KScTe2 [P6_3/mmc] / BEEF-vdW / frequency of the lowest Γ-point optical mode (negative values denote imaginary frequencies) 29.63 cm⁻¹
Ni2GaSi [P6_3/mmc] / AM05 / N(E) within ~0.2 eV of E_F 0.322 states/eV per atom
KNaMg2Sn4O10F2 [C2/m] / GGA-PBEsol / heat of formation -1.95 eV/atom
Hg2SeS [C2/m], on the lattice of Pb2SeS / PET-OMat-S (machine-learned potential) / frequency of the lowest Γ-point optical mode (negative values denote imaginary frequencies) -62.73 cm⁻¹
BiTaSe4 [I41/a] / r²SCAN+D3(BJ)-ATM / m_h* (harmonic average over directions) 0.542 m_e
B2CO [I-42d], under an applied pressure of 10 GPa / vdW-DF2 / cell volume per atom 6.5 Å³/atom
LuSi2NbO8 [I-4] / r²SCAN+rVV10 / calculated minimum direct band gap 3.150 eV
K2Rb2SeTe [R3m] / MACE-MPA-0 (machine-learned potential) / polycrystalline transverse sound velocity 1.567 km/s / Debye temperature (elastic) 145.0 K